Simulation summary

Formula, Symmetry, Case, Method, Remark, Result
ScHfIr2, P4/mmm, "(110) surface, 4.4 Å film", r2SCAN+SOC, doubtful, mean density of states in a window of roughly ±0.2 eV centred on EF 0.657 states/eV per atom
ScIrGa₂, P2₁/m, "(001) facet, 4.8 Å thick film", HSE06, -, mean density of states in a window of roughly ±0.2 eV centred on EF 0.527 states/eV per atom
Sc4TiSb5, I4/mmm, "(110) surface, 11.5 Å film", r2SCAN+D3(BJ)-ATM+SOC, -, mean density of states in a window of roughly ±0.2 eV centred on EF 0.378 states/eV per atom
Ru₄Ir₄Co, -, "thin film exposing the (100) face, roughly 8 angstroms thick, using the ordered phase's crystallographic axes, outermost iridium atoms replaced by copper", r2SCAN, -, mean density of states in a window of roughly ±0.2 eV centred on EF 1.011 states/eV per atom; spin polarization around the Fermi energy -8.84 %; maximum spin magnetic moment on a single atom 1.882 μ_B
BaIrRhCu, R3m, "(112̄0) facet, 8.7 Å thick film", PBEsol, -, mean density of states in a window of roughly ±0.2 eV centred on EF 1.058 states/eV per atom; maximum spin magnetic moment on a single atom 0.000 μ_B
CaY₃Zr₂N₆, C2/m, "(100) facet, 21.3 Å thick film", optB88-vdW, -, mean density of states in a window of roughly ±0.2 eV centred on EF 0.142 states/eV per atom
ZrTiMo₂C₄, C2/m, -, HISS, -, mean density of states in a window of roughly ±0.2 eV centred on EF 0.227 states/eV per atom
Sc₅SnBi₄, I4/m, "(110) facet, 19.8 Å thick film", r2SCAN+SOC, -, mean density of states in a window of roughly ±0.2 eV centred on EF 0.349 states/eV per atom
La3Pt2NiZnSn2, Amm2, "(010) surface, 19.4 Å film", r2SCAN+rVV10, -, mean density of states in a window of roughly ±0.2 eV centred on EF 0.628 states/eV per atom
CdO, -, "thin film exposing the (110) face, thickness ≈ 11 Å, Hg substituted for the outermost Cd", LDA, -, mean density of states in a window of roughly ±0.2 eV centred on EF 0.177 states/eV per atom
Sr2Ca2In2N, I41/amd, "(110) surface, 3.6 Å film", r2SCAN, -, mean density of states in a window of roughly ±0.2 eV centred on EF 0.761 states/eV per atom
Hf₂TaSe₆, C2/m, "2D form, thickness 1 layer", r2SCAN-L, -, mean density of states in a window of roughly ±0.2 eV centred on EF 0.335 states/eV per atom
Ta5Mo3, C2/m, "(010) surface, 8.0 Å film", r2SCAN+SOC, -, mean density of states in a window of roughly ±0.2 eV centred on EF 0.913 states/eV per atom
MnP-type ZrTe, -, -, HSE06, -, mean density of states in a window of roughly ±0.2 eV centred on EF 0.320 states/eV per atom
CrRh₃, I4/mmm, "(100) facet, 3.7 Å thick film", PBEsol, -, mean density of states in a window of roughly ±0.2 eV centred on EF 1.530 states/eV per atom; spin polarization around the Fermi energy 26.42 %; maximum spin magnetic moment on a single atom 1.236 μ_B
SrMgPd, -, "thin film exposing the (100) face, thickness ≈ 8 Å, Ni substituted for the outermost Pd", r2SCAN, -, mean density of states in a window of roughly ±0.2 eV centred on EF 0.438 states/eV per atom